Simulation summary

## L10 NiPt (P4/mmm), Nb dopant on a Ni site (NbNi), 1 out of 16
vdW-DF2 results
remark: doubtful: it includes the strain energy of another functional's geometry
energy of substitution: -1.99 eV

## tetragonal MgGeP<sub>2</sub> (I-42d), As dopant on a Ge site (AsGe), 1 out of 8
r2SCAN results
energy of substitution: 1.50 eV

## monoclinic Ba<sub>2</sub>Ir<sub>3</sub>O<sub>8</sub> (C2/m), Cl dopant on an O site (ClO) (site 2 of 3), 1 out of 16
HSE06 results
energy of substitution: 0.71 eV

## rhombohedral Co<sub>2</sub>MoSi<sub>3</sub> (R3m), Sb dopant on a Si site (SbSi) (site 1 of 3), 1 out of 12
mBEEF results
remark: doubtful: it includes the strain energy of another functional's geometry
energy of substitution: 1.48 eV

## Ti3SiC (Cmcm), Mo substituting for Ti (14-fold site), 1 in 18
N12 results
remark: doubtful: it includes the strain energy of another functional's geometry
energy of substitution: 0.36 eV

## hexagonal Nb<sub>6</sub>CN<sub>5</sub> (P-6m2), Sn dopant on a Nb site (SnNb) (site 1 of 3), 1 out of 24
PBEsol results
energy of substitution: 5.03 eV

## TaW3S3Se5 (P1), Bi substituting for W (next to 1 S and 5 Se), 1 in 6
MS-B86bl results
remark: doubtful: it includes the strain energy of another functional's geometry
energy of substitution: 4.98 eV

## orthorhombic YTiNO<sub>2</sub> (I2<sub>1</sub>2<sub>1</sub>2<sub>1</sub>), S dopant on a N site (SN), 1 out of 8
HSE06 results
remark: doubtful: it includes the strain energy of another functional's geometry
energy of substitution: 2.00 eV

## monoclinic MoAl<sub>4</sub> (Cm), Cu dopant on a Mo site (CuMo) (10-fold site), 1 out of 6
MS-B86bl results
remark: doubtful: it includes the strain energy of another functional's geometry
energy of substitution: 1.38 eV

## L12 Fe<sub>3</sub>Ga, Ag dopant on a Ga site (AgGa), 1 out of 8
r2SCAN+rVV10 results
energy of substitution: 2.09 eV

## tetragonal Sr<sub>3</sub>CaAg<sub>4</sub> (P4/mmm), Cd dopant on an Ag site (CdAg), 1 out of 16
PBEsol results
energy of substitution: -0.09 eV

## trigonal Ni<sub>6</sub>Au<sub>2</sub>Cu<sub>2</sub>In<sub>5</sub> (P3m1), Fe dopant on a Ni site (FeNi) (site 2 of 6), 1 out of 18
r2SCAN results
energy of substitution: 0.60 eV